Simulation summary

gaseous Hf(MeCp)Me(OMe) (name: methoxo(methyl)(methylcyclopentadienyl)hafnium) was studied in r²SCAN-D4//ωB97X-D3(BJ) (remark: not checked against measurements; more diffuse functions might bind the anion more), where its adiabatic electron affinity equals 0.13 eV and its anion vertical detachment energy equals 0.16 eV.
NO on amorphous InGaZnO4 with 6.9 OH/nm² (molecularly adsorbed at 0.86 per nm²) was studied in RPBE-D3//r²SCAN+rVV10 (remark: not checked against measurements; one small patch, and a learned potential made the glass; the surface is metastable, as it has a lower form), where its adsorption energy (negative if bound) equals -0.27 eV.
Within HSE06 on r²SCAN+rVV10 geometries, polar orthorhombic (Pca21) HfO2 with Lu on 12.5% of the cation sites and Ta on 12.5% of the cation sites (fully relaxed at zero stress, one Hf24Lu4Ta4O64 special quasirandom structure, uniform switching path that exchanges the polar and spacer layers) (remark: not checked against measurements; may be too low, as this method's own top may lie elsewhere; another path to the same state is lower) is found to have a switching barrier of 29.7 meV per formula unit.
Within RPBE//rev-vdW-DF2, cyclo[CH(SiH3)CHCHCHCH] adsorbed on Sc/Si-terminated ScSi(010) (axes c < a < b) (remark: the same calculation in rev-vdW-DF2 missed its lab check on binding energies; the program warned about an electronic state) is found to have a harmonic free energy of adsorption at 10 Pa (200 °C) of 0.45 eV, a harmonic free energy of adsorption at 10 Pa (300 °C) of 0.74 eV and a harmonic free energy of adsorption at 10 Pa (400 °C) of 1.02 eV.
N-doped amorphous In-Ga-O (one N_O, In:Ga = 2:1) (O site originally coordinated by two Ga (1.86, 1.94 Å) and one In (2.26 Å), Fermi level at the CBM, referenced to ½N2 and ½O2) was studied in HISS (remark: a learned potential made the glass; not checked against measurements, and a related check on crystals missed; a single hole may be bound too weakly; one site in one model), where its formation energy (charge 0) equals 4.90 eV.
Within PBEsol on r²SCAN+rVV10 geometries, a free-standing brookite TiO2 nanosheet with (100) faces and 10 cation layers (indices defined for lattice constants 9.2, 5.4, 5.1 Å, nothing adsorbed) (remark: not checked against measurements; these methods wrongly put other TiO2 phases below rutile) is found to have an energy relative to the bulk rutile (P42/mnm) phase of 133.7 meV per cation and an energy of the crystal that it was cut from relative to the bulk rutile (P42/mnm) phase of -41.9 meV per cation.
Within r²SCAN+rVV10, an uncharged 180° domain wall in a CuInP2S6-type monolayer of CuInP2S6 (at +4% biaxial strain, started between two rows of mobile ions, two walls per 2 cells) (remark: not checked against measurements; the wall may be at a saddle, and functionals differ widely) is found to have a wall energy (negative if stripes are preferred) of -14.19 meV/Å and a peak polar displacement between the walls as a share of the uniform layer's of 1.03.
Within scalar-relativistic PBE0, the isolated neutral Sn–Ba diatomic system (zero of energy at infinitely separated atoms, lowest electronic state obtained) (remark: not checked against measurements) is found to have an interaction energy (2.4 Å apart) of 0.580 eV, an interaction energy (2.6 Å apart) of -0.508 eV and an interaction energy (2.8 Å apart) of -1.112 eV.
Within r2SCAN, an O atom (bonded to 3 In and 1 Zn; 3.50 Å from the defect) at interstitial H (charge -1; as H on metal; nearest metals Zn at 1.6 Å, Ga at 1.8 Å, In at 3.0 Å, In at 3.2 Å and Zn at 3.3 Å) in a-InGaZnO (In:Ga:Zn = 2:1:1) (remark: not checked against measurements; a learned potential made the glass; usually not the lowest form at this charge; without the cell's charged background, about 0.2 eV higher per unit of positive charge; with the core hole its sign may differ) is found to have an initial-state O 1s binding-energy shift (relative to its element's mean in the defect-free film) of -0.03 eV and an initial-state O 1s binding-energy shift (relative to the same atom without the defect) of 0.13 eV.
Within rev-vdW-DF2, scission of a ring bond in cyclo[C(CHC)CCHCHCH]*, yielding CCHCHCHCCHC*, on Rh(211) (remark: this method missed its lab check) is found to have an activation barrier from the adsorbed reactant of 0.97 eV.
Within r2SCAN, the Al(311) surface vacancy (fcc) (non-reconstructed surface) (remark: not checked against measurements) is found to have a Vineyard attempt frequency (along [0-11]) of 14 THz and a magnitude of the saddle's imaginary frequency (along [0-11]) of 1.3 THz.
an m-Hf0.5Zr0.5O2 (011) slab in vacuum (P21/c, 8 cation layers) (ordering: alternating Hf/Zr planes, biaxial strain: +3%, adsorbates: none) was studied in r²SCAN+rVV10 (remark: not checked against measurements), where its mean bond length of O bound to 2 cations (at the face with the lower vacuum level) equals 1.98 Å, its mean Bader charge of O bound to 2 cations (at the face with the lower vacuum level) equals -1.21 e, its mean bond length of O bound to 3 cations (at the face with the lower vacuum level) equals 2.14 Å and its mean Bader charge of O bound to 3 cations (at the face with the lower vacuum level) equals -1.33 e.
Within HSE06 on r²SCAN geometries, an O atom (bonded to 1 In and 3 Zn; 3.02 Å from the defect) at interstitial H (charge -1; as a hydroxyl; nearest metals Zn at 2.5 Å, Zn at 2.5 Å, Zn at 2.6 Å, In at 2.6 Å and In at 2.6 Å) in a-InZnO (In:Zn = 1:1) (remark: such values missed their lab check; a learned potential made the glass; metals trap two of the electrons, and in HSE06 such forms are almost never as stable as charge +1) is found to have a quadrupole coupling C_Q of ¹⁷O of -1.79 MHz.
Within HSE06 ΔSCF on r²SCAN geometries, a defect pair of interstitial H and F replacing O in bixbyite Y2O3 (charge 0, atom: F with 4 Y at 2.34 to 2.55 Å and 4 O at 2.87 to 2.93 Å, part of the defect) (remark: such values missed their lab check, which had only other elements) is found to have a core-level F 1s binding-energy shift (relative to F on O's site at charge +1) of -0.50 eV.
vacant O site in a stack of (010)-oriented monoclinic ZrO2 between TiN(001) contacts with 5.5×10¹⁴ more O atoms per cm² (in m-ZrO2, 7.1 Å from the outermost atomic plane of the electrode at interface 1, coordinated by 4 Zr, 9.2×10¹³ cm⁻²) was studied in HSE06 (remark: one site in one model), where its charge state at the electrode's Fermi level equals 2 e, its number of Bader electrons that the electrode gains from the defect equals 0.90 and its shortest distance across the vacancy, Zr-Zr equals 3.73 Å.
the reaction Al(hfac)(CH3)* → Al(CH3)* + hfac* on Al-terminated θ-CuAl2(001) (hfac: hexafluoroacetylacetonate) was studied in rev-vdW-DF2 (remark: this method missed its lab check; the saddle has no imaginary mode on a rigid slab; the barrier may be too low, as DFT didn't follow the whole path), where its activation barrier from the adsorbed reactant equals 1.50 eV.